First-principles data

Task: estimate the r2SCAN meta-GGA result for a Ru_W⁰ center in RuWO5 [Pmma] (28-atom cell).
Answer: largest shift of a host atom 0.398 Å